PBEsol predicts that Ca2Mg4Cd5 in Ibam has a density of 4.75 g/cm³ and a states at Fermi level of 0.51 per eV per atom.